Calculations on Ga2In2AsP3 (P3m1) with GFN1-xTB (tight binding) (remark: without LO-TO splitting) yield a highest optical phonon frequency at Γ of 360 cm-1. Calculations on PdNi2Si2 (P4/mbm) with r2SCAN+rVV10 yield a DOS near EF (about ±0.2 eV) of 0.148 states/eV per atom. Calculations on BaTiN2 (I-42d) with PET-MAD-S 1.6 (machine-learned potential) yield an average volume per atom of 17.0 Å^3/atom. With r2SCAN meta-GGA, we obtain for Al2Ge2Se3S (Fmm2) an average volume per atom of 23.0 Å^3/atom. Calculations on lutetium pyrogermanate (C2/m) with mBEEF yield a formation energy per atom of -2.87 eV per atom. With HSE06 hybrid DFT, we obtain for Zr6C2B (P-31m) (on the lattice of Zr6C2N) a DOS near EF (about ±0.2 eV) of 0.445 states/eV per atom. Calculations on Co2MnMg (P4/mmm) (-2.25% biaxial strain in the (001) plane) with r2SCAN meta-GGA (remark: without LO-TO splitting) yield a highest optical phonon frequency at Γ of 302 cm-1. Calculations on Zr6PtBi2 (P-62m) with HSE06 hybrid DFT yield a formation energy per atom of -0.65 eV per atom.